r2SCAN meta-GGA gives the (101) surface of La3Ni2P2N3 (I4/mmm) (ending in Ni over P) a workfunction of 3.39 eV.

r2SCAN meta-GGA gives a (11-20)-oriented surface of FeSc<sub>6</sub>Te<sub>2</sub> (P-62m) (Sc-terminated, with 2 Sc beneath) a workfunction of 3.14 eV.

r2SCAN meta-GGA predicts that a (211)-oriented surface of Sn<sub>2</sub>Ag<sub>3</sub>Ge<sub>3</sub>P<sub>6</sub> (I-43m) (Ag-terminated, with 2 Sn beneath) has a workfunction of 5.11 eV.

r2SCAN meta-GGA gives a (0001)-oriented surface of PdNiBa<sub>6</sub> (P-31c) (terminated by 3 Ba, with Ni beneath) a workfunction of 2.40 eV.

r2SCAN meta-GGA gives a (20-1)-oriented surface of Sc<sub>2</sub>Si<sub>9</sub>B<sub>36</sub>C (Cm) (terminated by 2 Sc, with Si beneath) a workfunction of 4.14 eV.

r2SCAN meta-GGA predicts that a (013)-oriented surface of AlMg<sub>4</sub>Sc<sub>3</sub> (Immm) (Sc-terminated, with Mg beneath) has a workfunction of 3.20 eV.

r2SCAN+rVV10 predicts that a (103)-oriented surface of Ca<sub>2</sub>Sb (I4/mmm) (Ca-terminated, with Sb beneath) has a workfunction of 2.35 eV.

r2SCAN meta-GGA gives a (100)-oriented surface of spinel Cr<sub>2</sub>CuSe<sub>4</sub> (Cr<sub>2</sub>Se<sub>4</sub>-terminated, with Cu beneath) a workfunction of 5.57 eV.

r2SCAN meta-GGA gives a (100)-oriented surface of Ce<sub>3</sub>Li<sub>4</sub>Ge<sub>4</sub> (Immm) (Ce3Li4Ge4-terminated, with Ce3Li4Ge4 beneath) a workfunction of 3.03 eV.

r2SCAN meta-GGA gives a (01-12)-oriented surface of Fe<sub>7</sub>Ta<sub>6</sub> mu phase (Fe-terminated, with Ta, Fe and Ta<sub>2</sub>Fe<sub>2</sub> beneath) a workfunction of 4.16 eV.

r2SCAN meta-GGA predicts that a (11-20)-oriented surface of LiO<sub>8</sub> (R-3m) (LiO<sub>4</sub>-terminated, with 4 O beneath) has a workfunction of 4.71 eV.

r2SCAN meta-GGA predicts that the (130) surface of Y3Si5 (Fdd2) (ending in Si over Y6Si8) has a workfunction of 3.87 eV.

r2SCAN meta-GGA gives a (110)-oriented surface of Remeika phase Sn<sub>13</sub>Rh<sub>4</sub>La<sub>3</sub> (terminated by half a layer of Rh<sub>2</sub>Sn, with 3 Sn beneath) a workfunction of 4.11 eV.

r2SCAN meta-GGA predicts that the (100) surface of Y3MnB7 (Cmcm) (ending in Y3MnB7 over Y3MnB7) has a workfunction of 3.64 eV.

r2SCAN meta-GGA gives the (100) surface of γ-Au5Zn8 (I-43m) (ending in Au over 2 Zn) a workfunction of 4.62 eV.

r2SCAN meta-GGA gives the (110) surface of Hf6Rh7Al16 (Fm-3m) (ending in half a plane of Al over 2 Hf) a workfunction of 4.31 eV.

r2SCAN meta-GGA predicts that a (010)-oriented surface of MnV<sub>3</sub>P<sub>4</sub>O<sub>16</sub> (Pm) (terminated by 2 O, with V<sub>2</sub>P<sub>2</sub>O<sub>4</sub> beneath) has a workfunction of 6.29 eV.

r2SCAN meta-GGA predicts that a (001)-oriented surface of IrBaO<sub>2</sub> (Cmcm) (terminated by half a layer of Ir, with BaO<sub>2</sub> beneath) has a workfunction of 3.70 eV.

r2SCAN meta-GGA gives a (111)-oriented surface of L12 AgCu<sub>3</sub> (AgCu3-terminated, with AgCu3 beneath) a workfunction of 4.67 eV.

r2SCAN meta-GGA gives a (10-11)-oriented surface of Co<sub>12</sub>YB<sub>6</sub> (R-3m) (terminated by 2 Co, with Co beneath) a workfunction of 4.23 eV.

r2SCAN meta-GGA gives the (001) surface of Ni4Au2Si7 (C2/m) (ending in Au over Ni) a workfunction of 4.96 eV.

r2SCAN meta-GGA gives a (10-11)-oriented surface of Ni<sub>4</sub>CaB (P6/mmm) (Ca-terminated, with Ni beneath) a workfunction of 3.01 eV.

r2SCAN meta-GGA predicts that a (010)-oriented surface of Mo<sub>2</sub>W (Fmmm) (Mo2W-terminated, with Mo2W beneath) has a workfunction of 4.66 eV.

r2SCAN meta-GGA predicts that a (0001)-oriented surface of IrNiF<sub>6</sub> (P-31c) (Ni-terminated, with 3 F beneath) has a workfunction of 7.78 eV.

r2SCAN meta-GGA gives the (111) surface of SmCu4Ag (F-43m) (ending in Sm over Cu) a workfunction of 2.85 eV.

r2SCAN meta-GGA gives the (101) surface of Ca2Pt4Ga3Al (P-4m2) (ending in half a plane of Ca over PtAl) a workfunction of 3.28 eV.

r2SCAN meta-GGA predicts that a (100)-oriented surface of Mg<sub>24</sub>Y<sub>5</sub> (I-43m) (terminated by 2 Mg, with 2 Y beneath) has a workfunction of 3.45 eV.

r2SCAN meta-GGA gives a (10-11)-oriented surface of Sc<sub>2</sub>AsS (R-3m) (S-terminated, with Sc beneath) a workfunction of 4.55 eV.

r2SCAN meta-GGA gives a (110)-oriented surface of cubic perovskite YbCsF<sub>3</sub> (terminated by 2 F, with CsYbF beneath) a workfunction of 3.01 eV.

r2SCAN meta-GGA gives a (100)-oriented surface of Ir<sub>2</sub>PuSi<sub>2</sub> (P4/nmm) (Ir2PuSi2-terminated, with Ir2PuSi2 beneath) a workfunction of 4.21 eV.

r2SCAN meta-GGA gives the (121) surface of PtCu4 (I4/m) (ending in PtCu4 over PtCu4) a workfunction of 4.98 eV.

r2SCAN meta-GGA gives a (100)-oriented surface of VZnSF<sub>5</sub> (P-1) (F-terminated, with F beneath) a workfunction of 6.29 eV.